compound & case & functional & remark & shortest Mo-C bond distance [Å] & longest Mo-C bond distance [Å] & z − z(top heavy atom of the adsorbate-free surface) [Å] \\
\hline
amorphous HfO2 surface with OH at an areal density of 6.7 nm⁻² & Mo atom (in a molecule with no bond to the surface; bonded to 6 C) of intact adsorbed Mo(CO)6, coverage 0.84 per nm² & r2SCAN+rVV10 & one small patch, and a learned potential made the glass & 2.04 & 2.07 & 1.1 \\